Si: silicon with 2 C, 1 Ge and 1 H added, and 1 Si removed, in charge state −1, structure df4eec
functional: PBEsol
ΔE vs. initial structure: -0.66 eV